{"formula": "Y₃Rh₂Ge₇", "sg": "Cmmm, #65", "xc": "DFT-r2SCAN", "imaginary part of the interband dielectric function at 0.5 eV": 59, "imaginary part of the interband dielectric function at 0.75 eV": 42, "imaginary part of the interband dielectric function at 1 eV": 34, "imaginary part of the interband dielectric function at 1.25 eV": 25, "imaginary part of the interband dielectric function at 1.5 eV": 25, "imaginary part of the interband dielectric function at 2 eV": 23}
{"formula": "HfAu6Zn5", "sg": "P2/m", "xc": "DFT-r2SCAN", "imaginary part of the interband dielectric function at 0.5 eV": 102, "imaginary part of the interband dielectric function at 0.75 eV": 75, "imaginary part of the interband dielectric function at 1 eV": 53, "imaginary part of the interband dielectric function at 1.25 eV": 45, "imaginary part of the interband dielectric function at 1.5 eV": 32, "imaginary part of the interband dielectric function at 2 eV": 21}
{"formula": "Zr₂Ir₂Sn", "sg": "P4/mbm, #127", "xc": "DFT-r2SCAN", "imaginary part of the interband dielectric function at 0.5 eV": 60, "imaginary part of the interband dielectric function at 0.75 eV": 72, "imaginary part of the interband dielectric function at 1 eV": 57, "imaginary part of the interband dielectric function at 1.25 eV": 45, "imaginary part of the interband dielectric function at 1.5 eV": 29, "imaginary part of the interband dielectric function at 2 eV": 20}
{"formula": "Y₆Cu₅Ga", "sg": "Cmmm, #65", "xc": "DFT-r2SCAN", "imaginary part of the interband dielectric function at 3 eV": 8.6, "imaginary part of the interband dielectric function at 5 eV": 7.8}
{"formula": "ScTiPdPt", "sg": "F4̄3m, #216", "xc": "DFT-r2SCAN", "imaginary part of the interband dielectric function at 0.5 eV": 103, "imaginary part of the interband dielectric function at 0.75 eV": 37, "imaginary part of the interband dielectric function at 1 eV": 24, "imaginary part of the interband dielectric function at 1.25 eV": 20, "imaginary part of the interband dielectric function at 1.5 eV": 16, "imaginary part of the interband dielectric function at 2 eV": 6.7}
{"formula": "Sc2RhAu", "sg": "P4/mmm", "xc": "DFT-r2SCAN", "imaginary part of the interband dielectric function at 0.5 eV": 24, "imaginary part of the interband dielectric function at 0.75 eV": 19, "imaginary part of the interband dielectric function at 1 eV": 22, "imaginary part of the interband dielectric function at 1.25 eV": 11, "imaginary part of the interband dielectric function at 1.5 eV": 6.5, "imaginary part of the interband dielectric function at 2 eV": 7.2}
{"formula": "α-CeIr₂Si₂", "xc": "DFT-r2SCAN", "imaginary part of the interband dielectric function at 0.5 eV": 40, "imaginary part of the interband dielectric function at 0.75 eV": 43, "imaginary part of the interband dielectric function at 1 eV": 31, "imaginary part of the interband dielectric function at 1.25 eV": 25, "imaginary part of the interband dielectric function at 1.5 eV": 24, "imaginary part of the interband dielectric function at 2 eV": 20}
{"formula": "Ba₂AgZn", "sg": "Amm2, #38", "xc": "DFT-r2SCAN", "imaginary part of the interband dielectric function at 3 eV": 5.3, "imaginary part of the interband dielectric function at 5 eV": 2.7}
{"formula": "EuMg₂H₆", "sg": "P4/mmm, #123", "xc": "DFT-r2SCAN", "imaginary part of the interband dielectric function at 3 eV": 1.2, "imaginary part of the interband dielectric function at 5 eV": 1.3}
{"formula": "Mg₄Pt₂Ga₃", "sg": "C2/m, #12", "xc": "DFT-r2SCAN", "imaginary part of the interband dielectric function at 0.5 eV": 64, "imaginary part of the interband dielectric function at 0.75 eV": 59, "imaginary part of the interband dielectric function at 1 eV": 42, "imaginary part of the interband dielectric function at 1.25 eV": 33, "imaginary part of the interband dielectric function at 1.5 eV": 26, "imaginary part of the interband dielectric function at 2 eV": 19}
{"formula": "Sc₆Pt₂Ga", "sg": "Immm, #71", "xc": "DFT-r2SCAN", "imaginary part of the interband dielectric function at 0.5 eV": 65, "imaginary part of the interband dielectric function at 0.75 eV": 41, "imaginary part of the interband dielectric function at 1 eV": 37, "imaginary part of the interband dielectric function at 1.25 eV": 33, "imaginary part of the interband dielectric function at 1.5 eV": 27, "imaginary part of the interband dielectric function at 2 eV": 18}
{"formula": "SrAg₂BSe₄", "sg": "I222, #23", "xc": "DFT-r2SCAN", "imaginary part of the interband dielectric function at 0.5 eV": 13, "imaginary part of the interband dielectric function at 0.75 eV": 14, "imaginary part of the interband dielectric function at 1 eV": 5.9, "imaginary part of the interband dielectric function at 1.25 eV": 5.1, "imaginary part of the interband dielectric function at 1.5 eV": 3.9, "imaginary part of the interband dielectric function at 2 eV": 1.5}